Simulation summary

We ran DFT-r2SCAN on the (011) surface of Pd2Pt3Al2 (Ibam) and found that its surface energy γ is 1.83 J/m^2.

When a neutral vacant oxygen site in O6 Ru1 Sr2 Ta1 (P2₁/c) is calculated with DFT-r2SCAN, the change in net magnetic moment per vacancy is 0.00 Bohr magnetons.

We ran r2SCANh on LiHf3NiPd2AlSn2 (Imm2) and found that its calculated electronic band gap is 0.91 eV.

We ran r2SCAN+rVV10 on K2 P2 Pt1 (Cmcm) (remark: with spin-orbit coupling) and found that its decomposition energy (negative if stable) is 32 meV/atom.